Simulation summary

DFT-HSE06 run on wurtzite AlN, complex of substitutional silicon on the aluminum site and a native nitrogen interstitial (Si_{Al}–N_{i}), charge -1, spin 1/2, about C1 symmetry, nucleus: N with 1 Si at 1.82 Å and 3 Al at 1.89 to 1.90 Å, 1.82 Å from the atom with the most spin, mean of 2 alike (remark: this charge is never the stable one) finished: principal component of A(¹⁴N) with the smallest absolute value = 42.6 MHz, nitrogen-14 hyperfine interaction tensor eigenvalue with the middle absolute value = 42.8 MHz, ¹⁴N hyperfine A-tensor eigenvalue with the largest absolute value = 52.0 MHz, core contribution to A_iso(¹⁴N) = -2.16 MHz
DFT-HSE06 run on wurtzite GaN in P63mc, As on N's site next to Mn on Ga's site, charge 0, spin 2, about C3v symmetry, nucleus: N with 4 Ga at 1.99 to 2.01 Å, 2.54 Å from the atom with the most spin finished: principal component of A(¹⁴N) with the smallest absolute value = 1.43 MHz, nitrogen-14 hyperfine interaction tensor eigenvalue with the middle absolute value = 1.43 MHz, ¹⁴N hyperfine A-tensor eigenvalue with the largest absolute value = 2.05 MHz, core contribution to A_iso(¹⁴N) = -0.15 MHz